Calculated properties

| compound | system | method | remark | thermochemical threshold at 0 K [eV] |
|---|---|---|---|---|
| electron-induced fragmentation of a free Si(NC₄H₈) molecule into a singly charged silicon cation, neutral NC₄H₈ and 2 outgoing electrons | ligand: pyrrolidino | ωB97M-V//ωB97X-D3(BJ) | not checked against measurements | 11.78 |
| electron-impact cracking of WF₄ gas to WF₃⁺ + F + 2e⁻ | - | r²SCAN-D4//ωB97X-D3(BJ) | not checked against measurements; a ground state's spin is unsure | 13.83 |
| the gas-phase ion-pair formation e⁻ + Mg(vinyl)2 → Mg(vinyl)⁺ + C2H3⁻ + e⁻ | - | B2GP-PLYP-D3(BJ)//ωB97X-D3(BJ) | not checked against measurements | 9.12 |
| Cl⁻ + TiBr₃⁺ ion-pair channel of gas-phase TiClBr₃ under electron impact | - | PBE0-D3(BJ)//ωB97X-D3(BJ) | not checked against measurements | 8.97 |